Calculated properties

1. W(110) (clean surface), surface W atom (bonded to 10 W, and to 2 Cl of the adsorbate; 0.1 Å above the adsorbate-free surface's top heavy atom) beside reacted PCl3 (split into P (on W) and 3 × Cl (on W)), adsorbed at a surface density of 0.88 × 10¹⁴ per cm²: PBEsol ΔSCF on r2SCAN+rVV10 geometries (remark: its lab check passed, but had no case like this; other products may be lower) BE(W 4f7/2) relative to the Fermi edge with single-line experimental calibration 31.40 eV, W 4f7/2 binding energy shift relative to the substrate peak 0.01 eV